Calculated properties

Within vdW-DF-C09, trigonal indium oxide (In2O3) in #164 is found to have a single-crystal elastic constant C33 of 148.9 GPa and a single-crystal elastic constant C44 of 69.92 GPa.

rhombohedral RbSn2N3O12 in #148 was studied in PBEsol+D3, where its direction-averaged hole mass mh (harmonic mean) equals 2.741 m₀.